Calculated properties

Compound & Symmetry & System & Method & Remark & Result \\
\hline
PbS$_2$Sn & P4/mmm, tetragonal & (110) slab, 11.7 Å film & DFT-PBE & - & ionization potential 4.17 eV \\
C1b AuMnSn & - & V$_{\mathrm{Sn}}^{0}$, 24-atom cell, from the pure elements & PET-OMat-S (machine-learned potential) & - & defect formation energy 2.33 eV \\
NaScSi2O6 & C2/c & (001) surface, 10.3 Å film & DFT (LDA) & doubtful: it includes the strain energy of another functional's geometry & E$_{surf}$ 1.55 J m⁻² \\
Au$_2$MgPbSn$_2$ & R3m, rhombohedral & - & DFT-PBEsol & - & DOS near E$_F$ (about ±0.4 eV) 0.398 states/eV per atom \\